Q: What does PBEsol+D3 give for the (11-20) MgZn4S4Se surface (R3m) (3.9 Å film) (remark: doubtful: it includes the strain energy of another functional's geometry)?
A: The E_surf is 0.64 J m⁻².